Simulation summary

crystal; case; theory; remark; result
AlN(10-10) with all Al on-top sites singly occupied by NH2 and all N on-top sites by H; "band of the twist of NH2 bonded to Al and Hf (mixed with the bend of NH bonded to three Al; one mode per cell) at the reacting site after the step N-H* + N-Hf(NH2)3* → (N)2Hf(NH2)2* + NH3 (earlier: HfCl4 binds at N-H and loses Cl as HCl, then NH3 replaces the grafted group's Cl with NH2, releasing HCl (three times)), slab model with a cell area of 0.9 nm²"; GGA-PBEsol; "not checked against measurements; the product may have lower forms; rough, from few k-points"; sum of the two in-plane components of the infrared intensity per cell 230 km/mol
O/Ru(0001) at θ = 1/4 ML, hcp hollow sites, (2×2); "band of the antisymmetric deformation of CH3 bonded to C (mixed with the umbrella of CH3 bonded to C; the lower in wavenumber of 2 such; one mode per cell) at the reacting site after the step ZnEt2 → ZnEt* + Et*, slab model with a cell area of 1.0 nm²"; rev-vdW-DF2; "not checked against measurements; the product may have lower forms"; infrared intensity per cell for polarization perpendicular to the surface 0.0 km/mol